CuP2 [P21/c], (001) surface, 3.5 Å film / DFT-PBE / mean distance to the nearest neighbour 2.210 Å / distance between the film's outermost nuclei 1.725 Å / shortest distance between two atoms 2.153 Å
trigonal Hf4 S3 Se1 Te4 [P3m1], isolated sheet, 1 layer thick / DFT (LDA) / density of states within about 0.2 eV of the Fermi level 0.192 states/eV per atom
(100) orthorhombic NiGe surface, 5.4 Å thick film / DFT-PBE / mean distance to the nearest neighbour 2.356 Å / distance between the film's outermost nuclei 4.830 Å / shortest distance between two atoms 2.322 Å
tetragonal LaC₂ / DFT-PBE / density of states within about 0.2 eV of the Fermi level 0.343 states/eV per atom / mean Fermi velocity 7.145 10⁵ m/s
rhombohedral intermetallic NbMoAl₁₀ [R-3] / PET-OMat-S (machine-learned potential) / formation energy -0.23 eV per atom
tetragonal intermetallic Fe₂CoNi [P4/mmm] / MEAM (force field) (remark: without LO-TO splitting) / highest zone-center phonon frequency 282 cm⁻¹
trigonal MgCdTe₂ (magnesium cadmium telluride) [P3m1], (11-20)-oriented surface, 6.9 Å thick film / HSE06@PBE / calculated smallest direct gap 2.917 eV
orthorhombic HfZrC₂ (hafnium zirconium carbide) [Pmmn], neutral carbon vacancy (next to 2 Hf and 4 Zr), relative to the pure elements, supercell of 32 atoms / LAK (remark: doubtful: it includes the strain energy of another functional's geometry) / formation energy 1.27 eV
cubic ReO₃, nitrogen substitutional on oxygen, 1 of 24 replaced / DFT (r2SCAN) / substitution energy 2.87 eV
WSSe [P-3m1], sheet, 4 layers / HSEsol / ionization potential 5.63 eV
trigonal B2 K3 Nb3 O12 [P31m], barium substitutional on potassium, 1 of 6 replaced / DFT (LDA) (remark: doubtful: it includes the strain energy of another functional's geometry) / substitution energy -2.39 eV
triclinic Ge2 Hf1 O16 Si2 Sn3 [P1] / DFT-PBE (remark: doubtful: it includes the strain energy of another functional's geometry) / energy of mixing from Sn2GeSiO8 and Hf2GeSiO8 in the C2 structure 8.195 meV/atom
rhombohedral MnSe (manganese selenide) [R-3m], iron substitutional on manganese, 1 of 14 replaced / DFT (r2SCAN) / calculated widest gap near the Fermi level 0.829 eV / calculated gap between filled and empty levels 0.000 eV [observed: undoped MnSe (NaCl type, Fm-3m): band gap = 2.5 eV]
trigonal intermetallic CoCu [P-3m1] / DFT-PBE / lattice constant a 2.516 Å / lattice constant c 8.316 Å / density 8.925 g/cm³ / mean distance to the nearest neighbour 2.466 Å / shortest distance between two atoms 2.416 Å
monoclinic SnSi₉ (tin silicide) [Cm], neutral tin on the silicon site (site 6 of 9), 30-atom simulation cell / DFT (r2SCAN) / mean outward shift of the defect site's first shell of neighbours 0.169 Å / largest shift of a host atom 0.173 Å
orthorhombic Ge1 O4 Sn1 [Pmn2₁], bismuth substitutional on tin, 1 of 4 replaced / mBJ (remark: doubtful: the moment doesn't fit the electron count, so bands are partly filled on this k-mesh) / net spin moment of the cell 0.875 μB / largest spin moment on one atom 0.148 μB
monoclinic AuSe (gold selenide) [C2/m], (010)-oriented surface, 7.5 Å thick film / DFT (r2SCAN) / calculated band gap 0.00 eV [observed: bulk AuSe (β, C2/m): band gap = 0.7 eV (bulk)]
(110) chalcopyrite CuGaSe₂ surface, 9.9 Å thick film / hybrid DFT (HSE06) / calculated band gap 2.05 eV [observed: bulk CuGaSe2 (chalcopyrite, I-42d): band gap = 1.68 eV]
InGaSb2 [Cm] / DFT-PBEsol / volume 31.6 Å³ per atom
NbMoSe4 [P-6m2], Cr substituting for Mo, 1 in 4 / DFT (LDA) (remark: doubtful) / density of states within about 0.4 eV of the Fermi level 0.413 states/eV per atom
PtAu3 [C2/m], (010) surface, 7.1 Å film / DFT-PBEsol / surface energy 1.49 J/m²
monoclinic C1 Si3 [C2/m] / DFT-PBEsol / volume 14.9 Å³ per atom
rhombohedral Al1 As1 Ga1 N1 [R3m] / DFT-PBEsol / density of states within about 0.4 eV of the Fermi level 0.156 states/eV per atom
Bi1 Ge1 Sc1 Te4, isolated sheet / hybrid DFT (HSE06) (remark: doubtful) / ionization potential 6.12 eV
(110) tetragonal intermetallic Hf₂VRh surface [P4/mmm], 9.1 Å thick film / DFT-PBEsol / work function 4.13 eV
triclinic As2 Ga1 In5 P4 [P1] / PBE+D3 / mean electron effective mass 0.04 electron masses
trigonal As3 B2 Ga1 [P3m1], silicon substitutional on gallium (site 2 of 2), 25% Si-doped / revTPSS / density of states within about 0.4 eV of the Fermi level 0.184 states/eV per atom
FeB-type TiSi, aluminum substitutional on silicon, 1 of 16 replaced / DFT-PBE / lattice constant a 6.547 Å / lattice constant b 3.656 Å / lattice constant c 5.024 Å / mean distance from the doped site to its 9 nearest neighbours 2.629 Å / change in volume per atom 0.816 %
alpha-quartz GeO₂ [P3₁21] / HSE06@PBE / calculated smallest direct gap 5.571 eV [observed: band gap = 6.6 eV (hexagonal, quartz type)]
GaAlO₃ (gallium aluminum oxide), isolated sheet / hybrid DFT (HSE06) / calculated widest gap near the Fermi level 3.086 eV / calculated gap between filled and empty levels 3.086 eV
monoclinic Mg4 N8 Si3 Sn1 [C2], neutral tin on the magnesium site (site 1 of 3), relative to the pure elements, supercell of 32 atoms / DFT-PBE / formation energy 4.18 eV
(110) rock-salt MgO surface, 14.9 Å thick film / DFT-PBEsol / electron affinity 2.48 eV [observed: MgO (Fm-3m): electron affinity = 1.2 eV]